Computed values

tantalum(IV) sulfide, niobium replacing tantalum in a sheet, +4% in-plane biaxial strain, 1 in 12 substituted by r2SCAN+SOC (remark: doubtful: it includes the strain energy of another functional's geometry) => substitution energy -0.22 eV
orthorhombic TiNbSi₄ (space group Amm2), (010) slab, film 5.3 angstroms in thickness by DFT-PBE => work function 4.53 eV